Computed values

- alpha-LiAlO2 (R-3m), F on O's site: the study of a defect in HSE06 (on r2SCAN's structures) E_C − E_D of the dopant (HSE06) 1.64 eV, defect acceptor ionization energy E_A − E_V calculated with HSE06 6.77 eV, HSE06 energy separation between the deepest defect level and the nearest band edge 1.64 eV
- HoWO₄Cl (P4/nmm, No. 129), fluorine substituting for oxygen: the study of a defect in HSE06 (on r2SCAN's structures) (remark: 4f levels left out) E_C − E_D of the dopant (HSE06) 1.38 eV, defect acceptor ionization energy E_A − E_V calculated with HSE06 5.26 eV, HSE06 energy separation between the deepest defect level and the nearest band edge 1.38 eV